| Crystal | Space group | System | Theory | Result |
|---|---|---|---|---|
| CuCrO4 | Cmcm | - | HSE06 | calculated minimum direct band gap 3.12 eV |
| Ag2F2HgS | Cmcm | - | r2SCAN | calculated minimum direct band gap 1.59 eV |
| Mg3O6W | R3 | - | HSE06 | calculated minimum direct band gap 5.01 eV |
| BrLuS | Pmmn | - | HSE06 | calculated minimum direct band gap 3.81 eV |
| MnF3 | P21/c | - | r2SCAN+U | calculated minimum direct band gap 0.58 eV |
| double perovskite Cl6Cs2InSb | - | - | HSEsol | calculated minimum direct band gap 0.90 eV; calculated E_gap with SO coupling 0.52 eV; ρ 3.47 g/cm^3; formation energy ΔE_cp relative to the most competing phases 131 meV/atom |
| AuGaO2 | P63/mmc | - | HSE06 | calculated minimum direct band gap 2.68 eV; ρ 10.30 g/cm^3; formation energy ΔE_cp relative to the most competing phases 31 meV/atom |
| Cd2Li2Se3 | P-4m2 | no spin | r2SCAN | calculated minimum direct band gap 1.60 eV |
| Cl6CoCs2Li | P-3m1 | - | HSE06 | calculated minimum direct band gap 3.66 eV |
| Br3CsV | P63/mmc | - | HSE06 | calculated minimum direct band gap 4.19 eV; ρ 4.22 g/cm^3 |
| Na2LiYBi2 | P-4m2 | - | HSE06 | calculated minimum direct band gap 1.94 eV; calculated E_gap with SO coupling 1.28 eV |
| Ca2CdSb2 | Cmc21 | - | HSE06 | calculated minimum direct band gap 1.06 eV |
| H6LuNaOs | F-43m | - | HSE06 | calculated minimum direct band gap 4.23 eV |
| Br5K2La2O2 | I4/mmm | - | HSE06 | calculated minimum direct band gap 2.39 eV |
| AlBe2LiO6Sr2 | P-3m1 | - | HSE06 | calculated minimum direct band gap 5.19 eV |
| Br4I2MoW | C2 | - | r2SCAN+U | calculated minimum direct band gap 2.91 eV |
| Cl4KMo | R3 | - | r2SCAN | calculated minimum direct band gap 1.96 eV |
| AgHg2InSe4 | I-42m | - | HSE06 | calculated minimum direct band gap 0.36 eV |
| Li2Hf3O7 | P-1 | - | HSE06 | calculated minimum direct band gap 6.33 eV; calculated E_gap with SO coupling 6.30 eV; ρ 7.13 g/cm^3; formation energy ΔE_cp relative to the most competing phases 75 meV/atom |
| CsLuO2 | P63/mmc | - | HSE06 | calculated minimum direct band gap 4.44 eV |
| CuScSe3Sr | Cmcm | - | HSEsol | calculated minimum direct band gap 1.74 eV; ρ 5.45 g/cm^3; formation energy ΔE_cp relative to the most competing phases -38 meV/atom |
| CsSiIO6 | P312 | - | HSE06 | calculated minimum direct band gap 5.08 eV |
| Sr3Ir2O9 | R-3m | - | r2SCAN | calculated minimum direct band gap 0.66 eV |
| copper iron selenide | I-42d | - | r2SCAN | calculated minimum direct band gap 0.64 eV |